DFT results

According to r²SCAN, wurtzite-type ZnO with manganese substituted on 4.17% of the cation sites (fully relaxed, single Zn46Mn2O48 SQS, single domain) (remark: not checked against measurements; the gap is narrow, which makes responses unsure) has a piezoelectric stress constant e33 of 1.27 C/m², a piezoelectric stress constant e31 of -0.64 C/m², a piezoelectric stress constant e15 of -0.50 C/m² and an e31,eff of a substrate-clamped thin film of -1.30 C/m².